- clean NiAl(110), C atom (bonded to 3 H and Zn; one of 2 alike) of intact adsorbed ZnMe2, 1.08 nm⁻² coverage: r2SCAN on r2SCAN+rVV10 geometries (remark: at best metastable, as a reacted form is lower) ground-state QTAIM charge of C -0.40 e, final-state partial charge on C from Bader analysis, including the charge of the core hole -1.22 e, gain in QTAIM electron population of the adsorbate due to the core hole (exaggerates the charge transfer) 0.47